{"compound": "h-BN-like AlN with 16.7% B substitution on the cation sublattice, layers constrained to be planar", "system": "lattice-matched in plane to wurtzite (0001), biaxially strained by -3%, one SQS supercell (Al40B8N48)", "method": "LDA", "remark": "not checked against measurements", "ΔE vs. wurtzite film [meV per formula unit]": 489.0}
{"compound": "the gas-phase reaction Ca(thd)2 → Ca(thd) + thd", "system": "thd: 2,2,6,6-tetramethyl-3,5-heptanedionato", "method": "ωB97M-V//PBE0-D3(BJ)", "remark": "not checked against measurements", "bond dissociation enthalpy at 298 K [kJ/mol]": 528.4, "free energy change ΔG for the reaction at 298 K, 1 bar [kJ/mol]": 461, "free energy change ΔG for the reaction at 500 K, 1 bar [kJ/mol]": 413, "free energy change ΔG for the reaction at 700 K, 1 bar [kJ/mol]": 364}
{"compound": "HfSi", "space_group": "Pnma, #62", "system": "(101) slab, outer planes as cut: Si/Hf/Hf/Hf at depths of 0.0/0.1/1.1/1.5 Å, axes: 6.9 × 3.8 × 5.2 Å", "method": "r2SCAN+rVV10//rev-vdW-DF2", "remark": "not checked against measurements", "γ_surf (at mid-range chemical potentials) [J m⁻²]": 2.93}
{"compound": "freestanding ZrO2 membrane with (100) faces and 7 cation layers, derived from the antipolar orthorhombic Pbca polymorph", "system": "indices based on a 10.1 × 5.3 × 5.1 Å unit cell, bare surfaces", "method": "HSE06 on r2SCAN+rVV10 geometries", "remark": "not checked against measurements; the k-mesh can miss a band edge", "ionization potential (IP) at the face with the higher vacuum level [eV]": 8.10, "ionisation energy on the lower-vacuum-level side [eV]": 8.00, "electron affinity E_ea of the termination with the higher vacuum energy [eV]": 3.20, "electron affinity χ at the face with the lower vacuum level [eV]": 3.10, "computed band gap E_g (counting any surface states) [eV]": 4.90}
{"compound": "ordered Ge0.25Si0.75", "space_group": "P-4m2, #115", "system": "palladium in an interstitial position, ordered alloy, chemical potentials referenced to the elemental phases", "method": "rev-vdW-DF2 with HSE06 band edges", "remark": "a lower state may be missing; not checked against measurements", "formation energy for E_F in the middle of the band gap [eV]": 0.84, "favoured charge state with the Fermi energy at the middle of the band gap [e]": 0.00}
{"compound": "orthorhombic Hf0.5Zr0.5O2 between TiN(111) electrodes with 5.6 more O per nm²", "system": "O atom (bonded to 3 Ti at 2.09 to 2.40 Å and 2 Zr at 2.21 to 2.28 Å; 1.4 Å outside the electrode's outer plane that the polarization points away from) in a stack", "method": "r2SCAN ΔSCF", "remark": "atoms' shifts narrowly missed their lab check; one small model of the interface; the oxide has a head-to-head domain wall; the oxide's binding energies are probably too high", "O 1s binding energy relative to the Fermi level, calibrated to one measured line [eV]": 531.32}
{"compound": "clean NiSi(010) slab (Miller indices referred to the Pnma cell with b shortest)", "system": "surface Si atom (bonded to 4 Ni and Si, and to Br of the adsorbate; 0.1 Å above the adsorbate-free surface's top heavy atom; one of 2 alike) beside reacted Br2 (split into 2 × Br (on Si)), adsorbate coverage of 0.89 per nm²", "method": "r2SCAN on r2SCAN+rVV10 geometries", "remark": "the thin slab distorts; the surface is metastable, as it has a lower form; other products may be lower", "ground-state Bader charge of Si [e]": 0.79, "net Bader charge of the core-ionized silicon atom, core-hole charge included [e]": -0.08}
{"compound": "reactant complex (RC) of the protolysis IrCl(CO)3(g) + HCOOH(g) → Ir(HCOO)(CO)3(g) + HCl(g)", "system": "spin-zero state", "method": "ωB97X-D3(BJ)", "S − S(separated reactants) at 298 K and 1 bar [J/(mol K)]": -142.6, "sum of Hirshfeld charges on the atoms of the first reactant [e]": 0.06}
{"compound": "Ta", "space_group": "Im-3m, #229", "system": "exchange of a solute Si atom with a neighboring Ta vacancy, jump vector (0.5, 0.5, 0.5) in fractional coordinates, jump length 2.86 Å", "method": "RPBE + a wind-force scattering model", "remark": "the same calculation in r2SCAN missed its lab check; its sign is often wrong in transition metals", "electron-wind parameter K = ρZ_wind for I ∥ jump vector, counted negative when the wind drives the atom along the electron flow [μΩ·cm]": 106}
{"compound": "MoBr3* → MoBr2* + Br* on the Si-terminated tetragonal MoSi2(112) surface", "method": "harmonic transition-state theory on RPBE//rev-vdW-DF2", "log10 of the forward rate constant in s⁻¹ at 200 °C": 11.6, "log10 of the forward rate constant in s⁻¹ at 300 °C": 11.8, "log10 of the forward rate constant in s⁻¹ at 400 °C": 11.8, "log10 of the reverse rate constant in s⁻¹ at 300 °C, per site at unit coverages": 6.6}
{"compound": "isolated neutral Na–Lu diatomic system", "system": "lowest-energy electronic solution found, vs. two non-interacting atoms", "method": "scalar-relativistic ωB97M-V", "remark": "not checked against measurements", "interatomic potential energy U(r) at r = 0.6 Å [eV]": 618.8, "interatomic potential energy U(r) at r = 0.7 Å [eV]": 354.0, "interatomic potential energy U(r) at r = 0.8 Å [eV]": 214.4, "interatomic potential energy U(r) at r = 0.9 Å [eV]": 137.1, "interatomic potential energy U(r) at r = 1 Å [eV]": 91.12, "interatomic potential energy U(r) at r = 1.1 Å [eV]": 61.63}
{"compound": "Ge vacancy in free-standing puckered monolayer GeSe", "method": "HSE06", "preferred charge state when the Fermi level lies at the middle of the band gap [e]": 0.00, "largest stable q (signed) [e]": 0.00, "most negative stable charge state [e]": -2}
{"compound": "adsorbate-free Rh (111) facet", "system": "C atom (bonded to 3 H, and to Rh of the surface) of intact adsorbed AlMe2Cl, adsorbate coverage of 1.01 per nm²", "method": "r2SCAN ΔSCF on r2SCAN+rVV10 geometries", "remark": "its lab check passed, but had no case like this; partly dissociated, with a bond stretched by over 18%; at best metastable, as a reacted form is lower", "C 1s binding energy (referenced to the Fermi level, calibrated to one measured line) [eV]": 283.56}
{"compound": "3C-SiC", "system": "diffusion of carbon-site nitrogen via carbon vacancies, path: the lowest for long-range travel, charge +1", "method": "PBEsol", "remark": "a rival form or path lies close; not checked against measurements", "activation volume for migration (positive when the barrier increases with pressure) [Å3]": 1.3, "strain derivative of the migration barrier for biaxial strain in the (001) plane (tensile positive), minimum over orientations [meV/%]": -201, "highest slope of migration energy vs. tensile biaxial strain in the (001) plane among hop orientations [meV/%]": 310, "smallest signed change in migration barrier per unit tensile strain over all orientations, uniaxial stress along [110] [meV/%]": -145, "max. dE_m/dε over orientations (uniaxial stress ∥ [110], tensile ε > 0) [meV/%]": 175}
{"compound": "zinc-blende GeSi", "space_group": "F-43m", "system": "Hf on Si's site, ordered model, neutral", "method": "PBEsol (partly with r2SCAN force constants) + T-matrix and Boltzmann transport", "remark": "the same calculation in r2SCAN missed its lab check; from a small supercell, whose images affect the defect strongly; the real, disordered material conducts heat much less well", "critical defect density n_c for a 10% loss of lattice thermal conductivity (LTC) at 300 K [cm^-3]": 6.8e+17, "critical defect density n_c for a 50% loss of lattice thermal conductivity (LTC) at 300 K [cm^-3]": 1.5e+19}
{"compound": "WN", "space_group": "Pm-3m, #221", "method": "r2SCAN", "mean net Bader charge per W atom [e]": 1.46, "mean net Bader charge per N atom [e]": -1.46}